Simulation summary

According to HSE, NaSe2Ti [R-3m, no. 166] has a calculated Eg^dir of 1.98 eV.

According to HSE, CeN4NpRb2 [P2/m, no. 10] has a calculated Eg^dir of 2.18 eV.

At the HSE level, LaZnPO [R-3m] shows a calculated Eg^dir of 1.95 eV and a calculated band gap with SOC of 1.93 eV. In the lab, LaZnPO (P4/nmm) shows a band gap of 1.5 eV (approximate).

According to r²SCAN, pyrochlore lanthanum cerate has a calculated Eg^dir of 2.52 eV.

According to HSE, Cl3Cu3P8S6 [Pnma, no. 62] has a calculated Eg^dir of 3.00 eV and a calculated band gap with SOC of 2.95 eV.

According to HSE, Ruddlesden–Popper Ba3Hf2S7 [I4/mmm, no. 139] has a calculated Eg^dir of 1.82 eV, a calculated band gap with SOC of 1.49 eV and a calculated minimum direct band gap with spin-orbit coupling of 1.72 eV.

At the HSE level, C6H7ClINO4 [P-1, no. 2] shows a calculated Eg^dir of 4.70 eV, a calculated band gap with SOC of 4.47 eV and a calculated minimum direct band gap with spin-orbit coupling of 4.56 eV.

At the HSE level, O5VY2 [C2/c, no. 15] shows a calculated Eg^dir of 2.81 eV.

At the HSE level, K2LiV5O14·5H2O [P-1] shows a calculated Eg^dir of 3.73 eV and a calculated band gap with SOC of 3.72 eV.

At the HSE level, AlF6NaV [P-31c, no. 163] shows a calculated Eg^dir of 4.34 eV.

At the HSE level, O5PuSr2 [C2/c, no. 15] shows a calculated Eg^dir of 2.78 eV.

According to HSE, C2H4NaO6P [P2/c, no. 13] has a calculated Eg^dir of 7.04 eV and a calculated band gap with SOC of 6.96 eV.